First-principles data

Calculations on polar orthorhombic (Pca21) ZrO2 with Y on 6.25% of the cation sites and compensating vacancies on 1.56% of the O sites ((111) film at +1% biaxial strain, one quasi-random Zr30Y2O63 cell, single domain, axis 1 the long one and 3 along the polarization as counted from fluorite) with LDA (remark: not checked against measurements) yield an elastic stiffness coefficient c11 (Voigt notation) of 357 GPa, an elastic stiffness coefficient c22 (Voigt notation) of 378 GPa, an elastic stiffness coefficient c33 (Voigt notation) of 371 GPa, an elastic stiffness coefficient c23 (Voigt notation) of 128 GPa, an elastic stiffness coefficient c13 (Voigt notation) of 118 GPa and an elastic stiffness coefficient c12 (Voigt notation) of 148 GPa. Calculations on atomic H adsorbed on fluorinated α-Al2O3(0001), with 5.1 terminal F and 5.1 bridging F per nm² (surface coverage 0.73 /nm²) with ωB97M-V//r2SCAN+rVV10 (remark: not checked against measurements) yield an adsorption energy (negative if bound) of 0.06 eV and an E(adsorbate/surface) − E(surface) − ½E(H2) of 2.42 eV. Calculations on the reaction O-H* + Si(nBu)(OH)3 → O-Si(nBu)(OH)2* + H2O (Si(nBu)(OH)3 = butyltrihydroxysilane) on a-SiO2 (4.1 OH/nm²) (slab cell with a surface area of 1.45 nm²) with ωB97M-V//r2SCAN+rVV10 (remark: r2SCAN+rVV10 missed its lab check on barriers; one patch of a glass that a learned potential made; the slab has a lower form) yield an energy barrier with respect to the adsorbed state of 1.30 eV and a transition-state energy relative to the separated reactants of -0.07 eV. Calculations on an In atom (neighbours O at 2.02, 2.16, 2.20 and 2.38 Å; nearest metal In at 3.11 Å; 2.03 Å from the defect) with the most spin in its sphere at an O vacancy (charge +1; the missing O was bonded to 3 In and 1 Zn; nearest metals In at 1.6 Å, In at 2.0 Å, In at 2.8 Å, Zn at 2.8 Å and Zn at 3.3 Å) in low-density amorphous InGaZnO4 (5.24 g/cm³) with HSE06 on r2SCAN geometries (remark: a learned potential made the glass; this form is never the stable one in HSE06) yield a s-channel spin population in the atom's projector augmented-wave sphere of 0.073 electrons, an atomic p spin population (PAW sphere) of 0.061 electrons and a d-orbital spin population in the atom's PAW sphere of 0.009 electrons.